Calculated properties

r2SCAN+rVV10 predicts that Pd_Cu (site 2 of 2) in Cu3Al in I4/mmm (x_Pd = 4.17%) has a near-Fermi-level density of states (DOS, window half-width ≈ 0.4 eV) of 0.277 states/eV per atom.

rVV10 gives a sheet of SrInBF6 in P1 (1-layer-thick film) a formation energy per atom of -2.99 eV per atom.

r2SCAN predicts that SrCa2Zn2 in I4/mmm has a near-Fermi-level density of states (DOS, window half-width ≈ 0.2 eV) of 0.905 states/eV per atom.

Stillinger-Weber (force field) predicts that CdHg4Se2Te3 in R3m has an elastic constant C44 of 15.23 GPa, a VRH Poisson's ratio of 0.335, a polycrystalline longitudinal elastic wave velocity vl of 2.979 km s⁻¹, a transverse acoustic velocity vT in polycrystalline form of 1.483 km s⁻¹ and a Debye characteristic temperature from elastic data of 157.0 K.

r2SCAN gives F_S in tolovkite (IrSbS) in P2_13 (substituted fraction x = 1/8) (remark: doubtful: the moment doesn't fit the electron count, so bands are partly filled on this k-mesh) a total spin moment per cell of 0.851 μB and a largest on-site spin moment of 0.175 μB.

r2SCAN predicts that ScIn6GaN8 in C2/m has a cell parameter a of 21.27 angstrom, a b lattice parameter of 3.242 angstrom and a c of 5.629 angstrom.

r2SCAN gives VFe4Al3 in P4/mmm a cell parameter a of 2.838 angstrom and a c of 11.46 angstrom.

r2SCAN gives the (001) surface of Ba4InO in I4_1/a (4.5-Å-thick slab) an average nearest-neighbor distance of 2.707 angstrom, a z_max − z_min of the slab's atomic positions of 2.635 angstrom and a shortest nearest-neighbor distance of 2.559 angstrom.

PBEsol predicts that Hf substituting for Ti in Ti2ZnN in P63/mmc (1 in 16) has a ΔE_sub of 0.34 eV.

HSE06 gives a neutral O interstitial in UWB4 in Cmmm (24-atom cell) a near-Fermi-level density of states (DOS, window half-width ≈ 0.4 eV) of 0.234 states/eV per atom, a spin polarization near the Fermi level of -1.54 % and a largest on-site spin moment of 1.596 μB.

BLYP predicts that MgLa2Y in P4mm has a near-Fermi-level density of states (DOS, window half-width ≈ 0.2 eV) of 1.308 states/eV per atom and a mean magnitude of the group velocity on the Fermi surface of 2.856 10⁵ m/s.

OFR2 gives the (001) surface of SrRh2As2 in P2_1/c (12.6-Å-thick slab) (remark: doubtful: it includes the strain energy of another functional's geometry) a surface formation energy of 0.95 J/m^2.

PBEsol predicts that a neutral Si-on-Ni antisite in CoNiCuSi in F-43m (32-atom cell, from the pure elements) has a defect formation enthalpy ΔHf of 1.58 eV.

PET-OMAD-S (machine-learned potential) predicts that Ca2AgAu3Si2S8 in P2 has a maximum phonon frequency at Γ (simulation cell) of 511.2 1/cm.

HSEsol+SOC gives the (110) surface of IrRh3 in Pmmm (4.4 Å film) a vacuum work function of 5.42 eV.

HSE06 gives Cu_Si in Co2Si in Pnma (substituted fraction x = 1/8) (remark: doubtful: it includes the strain energy of another functional's geometry) a ΔE_sub of 0.84 eV.